First-principles data

When the product complex (PC) for the ligand exchange AlH(CH3)2(g) + SiH2Cl2(g) → AlH2(CH3)(g) + SiHCl2CH3(g) (multiplicity = 1) is calculated with ωB97X-D3(BJ), the Si-C bond distance (bond that forms during the reaction) is 1.84 Å and the silicon-carbon bond order from Mayer analysis for the bond that the reaction forms is 1.17. We ran ωB97X-D3(BJ) on gaseous Si(CH2Ph)F3⁻ (doublet, anion of: (benzyl)trifluorosilane) (remark: the ion is at best metastable) and found that its Si–C distance (center to ligand) is 2.015 Å, its center-to-ligand d_min(Si–F) is 1.652 Å, its maximum centre-to-ligand Si–F distance is 1.682 Å, its smallest carbon–silicon–fluorine angle is 92 deg, its largest ∠C–Si–F is 168 deg and its minimum F-Si-F angle is 94 deg. We ran B3LYP-D4/C-PCM on the second transition state in the aqueous cleavage of the Si-C bond of SiF3-CH3 (a cluster model of a low-k organosilicate) by acid hydrolysis with H3O⁺ (2 further explicit waters, etchant at 1 mol/L, associative path; at this point: Si-O forms, Si-C breaks and 2 H transfers) and found that its Si-C bond distance (bond to the leaving group) is 2.007 Å, its absolute value of the imaginary frequency is 1170 cm-1, its length of the partially formed Si-O bond is 3.051 Å and its angle of the bond being formed to the leaving-group bond is 58 deg. We ran ωB97X-D3(BJ) on gaseous SiMe3(NHSiMe3) (name: hexamethyldisilazane (HMDS)) and found that its Si–C distance (center to ligand) is 1.873 Å, its Si–N distance (center to ligand) is 1.732 Å, its smallest C-Si-C angle (at the central atom) is 108 degrees, its largest C-Si-C angle (at the central atom) is 110 degrees, its smallest C-Si-N angle (at the central atom) is 108 degrees and its largest C-Si-N angle (at the central atom) is 112 degrees. We ran B3LYP-D4/C-PCM on the second transition state in the aqueous cleavage of the Si-C bond of Si(OH)3-CH3 (a cluster model of a low-k organosilicate) by NH2O⁻ (3 further explicit waters, etchant at 1 mol/L, associative path; at this point: Si-C breaks and H transfer) and found that its Si-C bond distance (bond to the leaving group) is 2.577 Å and its absolute value of the imaginary frequency is 934 cm-1. We ran ωB97X-D3(BJ) on the transition state of the gas-phase ligand exchange Si(CH3)3(N(CH3)2) + Si2H6 → SiH(CH3)2(N(CH3)2) + CH3SiH2SiH3 (singlet path) and found that its length of the Si-C bond being cleaved is 2.22 Å, its Si-C Mayer bond order (breaking bond) is 0.49, its length of the Si-H bond being cleaved is 1.62 Å, its Si-H Mayer bond order (breaking bond) is 0.45, its r_Si–H (forming bond) is 1.74 Å and its Si–H Mayer bond order (forming bond) is 0.38. When the first transition state in the aqueous cleavage of the Si-C bond of Si(CH2SiH3)2(OH)-CH2SiH3 (a cluster model of SiC or SiCO) by acid hydrolysis with H3O⁺ (3 further explicit waters, etchant at 1 mol/L, dissociative path; at this point: H transfer) is calculated with B3LYP-D4/C-PCM, the Si-C bond distance (bond to the leaving group) is 1.969 Å and the absolute value of the imaginary frequency is 1244 cm-1. We ran B3LYP-D4/C-PCM on the second intermediate in the aqueous cleavage of the Si-C bond of SiF3-CH2SiH3 (a cluster model of SiC or SiCO) by F⁻ (3 further explicit waters, etchant at 1 mol/L, associative path; at this point: adduct) and found that its Si-C bond distance (bond to the leaving group) is 1.905 Å, its Si–O bond distance (new bond) is 2.038 Å and its angle of the new bond relative to the bond to the leaving group is 180 deg. When the intermediate in the aqueous cleavage of the Si-C bond of Si(OSiH3)2(OH)-CH3 (a cluster model of a low-k organosilicate) by F⁻ (3 further explicit waters, etchant at 1 mol/L, associative path; at this point: adduct) is calculated with B3LYP-D4/C-PCM, the Si-C bond distance (bond to the leaving group) is 1.873 Å, the Si–F bond distance (new bond) is 1.788 Å and the angle of the new bond relative to the bond to the leaving group is 93 deg. We ran ωB97X-D3(BJ) on gaseous SiMeF⁻ (doublet, anion of: fluoro(methyl)silicon) and found that its interatomic distance d(Si-C) is 1.951 Å, its interatomic distance d(Si-F) is 1.705 Å and its bond angle ∠(C–Si–F) is 96 deg. We ran B3LYP-D4/C-PCM on the second transition state in the aqueous cleavage of the Si-C bond of Si(OH)3-CH2SiH3 (a cluster model of SiC or SiCO) by OH⁻ (3 further explicit waters, etchant at 1 mol/L, associative path; at this point: Si-C breaks and H transfer) and found that its Si-C bond distance (bond to the leaving group) is 2.839 Å and its absolute value of the imaginary frequency is 181 cm-1. When the transition state of the gas-phase ligand exchange In(CH3)3 + SiH3N(CH3)2 → In(N(CH3)2)(CH3)2 + SiH3CH3 (on the S = 0 spin surface) is calculated with ωB97X-D3(BJ), the r_Si–C (forming bond) is 2.17 Å and the Si–C Mayer bond order (forming bond) is 0.69. When gaseous SiMe3(OH) (name: hydroxytrimethylsilane) is calculated with ωB97X-D3(BJ), the Si–C distance (center to ligand) is 1.870 Å, the interatomic distance d(Si-O) is 1.665 Å, the minimum C-Si-C angle is 109 deg, the largest carbon–silicon–carbon bond angle is 111 deg, the smallest carbon–silicon–oxygen angle is 105 deg and the largest ∠C–Si–O is 110 deg. When the intermediate in the aqueous cleavage of the Si-C bond of Si(CH2SiH3)(OH)2-CH2SiH3 (a cluster model of SiC or SiCO) by HF2⁻ (3 further explicit waters, etchant at 1 mol/L, associative path; at this point: adduct) is calculated with B3LYP-D4/C-PCM, the Si-C bond distance (bond to the leaving group) is 1.888 Å, the Si–F bond distance (new bond) is 1.778 Å and the angle of the new bond relative to the bond to the leaving group is 91 deg. When the intermediate in the aqueous cleavage of the Si-C bond of Si(OSiH3)(OH)2-CH3 (a cluster model of a low-k organosilicate) by F⁻ (3 further explicit waters, etchant at 1 mol/L, associative path; at this point: adduct) is calculated with B3LYP-D4/C-PCM, the Si-C bond distance (bond to the leaving group) is 1.876 Å, the Si–F bond distance (new bond) is 1.801 Å and the angle of the new bond relative to the bond to the leaving group is 90 deg. We ran ωB97X-D3(BJ) on the reactant complex of the gas-phase reaction MoH2Cp2 + SiCl(OSiH3)3 → MoH2CpCl + Si(OSiH3)3(cyclo[CHCHCHCHCH]) (singlet; second reactant: a molecular model of a chloride; surface modeled: silica) and found that its Si-C bond distance (bond that forms during the reaction) is 4.29 Å and its silicon-carbon bond order from Mayer analysis for the bond that the reaction forms is 0.00.